Computed values

crystal & case & theory & remark & result \\
\hline
oxygen vacancy (V_O) close to the interface between amorphous Hf$_{0.5}$Zr$_{0.5}$O$_{2}$ and amorphous SiO$_{2}$ & 0.3 Å into the amorphous Hf0.5Zr0.5O2 from interface 1, total charge 0, reaction: the O vacancy + H2 → 2 H on its cations & r2SCAN+rVV10 & one path at one site in one model; the H2 is bound to the site; not checked against measurements & energy of the transition state relative to the neutral site alone and H2 in the gas 0.43 eV; energy of the final state relative to the neutral site alone and H2 in the gas -0.82 eV \\
missing O atom near the interface of SiO$_{2}$ on a relaxed Si$_{0.25}$Ge$_{0.75}$(001) substrate & 1.4 Å into the amorphous SiO2 from interface 1, total charge 0, reaction: Si-Si + H2 → Si-H + H-Si & HSE06 hybrid DFT & one path at one site in one model; not checked against measurements & energy of the transition state relative to the neutral site alone and H2 in the gas 2.71 eV \\
non-defective Al-O bond near the Al$_{2}$O$_{3}$-on-InAs(001) interface (In-terminated) & 2.4 Å into the amorphous Al2O3 from interface 1, the upper cation-terminated (001) face of InAs against Al2O3, total charge 0, reaction: among the atoms of Al-O + H2, a step that breaks O-Al, O-Al, Al-O, Al-O, Al-O, Al-O and H-H and forms In-H, Al-O, Al-O, O-Al and O-H & HSE06 hybrid DFT & one path at one site in one model; a more direct path may be much lower; an end point may not be fully relaxed; HSE06 and r2SCAN have different tops; not checked against measurements & energy of the transition state relative to the neutral site alone and H2 in the gas 0.96 eV \\